amorphous SiO2 with 4.1×10¹⁴ OH/cm², reaction [C2H3O2]* + Mo(PhEt)2 → [C2H3O2]Mo(PhEt)* + PhEt (Mo(PhEt)2 = bis(ethylbenzene)molybdenum) at a full inhibitor layer of acetic acid (bound by AcOH + OH* → C2H3O2* + H2O; 3.4 per nm²), 1.45 nm² periodic slab, gas held at 10 Pa by transition-state theory on optB88-vdW//r2SCAN+rVV10 (remark: not checked against measurements; one patch of a glass that a learned potential made; the separated products may be too high; the slab has a lower form; with estimated vibrations) -> kB T² d ln k_des/dT for the gaseous product at 250 °C 0.61 eV, log10(k_des/s⁻¹) of the gaseous product at 250 °C 10.3